Calculated properties

Mo (bcc) sigma-5 (310)[001] symmetric tilt boundary containing Si, ground-state solute position, one solute per 0.78 nm² of boundary by r²SCAN → solute-to-nearest-Mo distance for the Si solute 2.52 Å, QTAIM charge of the Si solute -0.56 e, site volume of the Si solute from Voronoi tessellation 15.7 Å³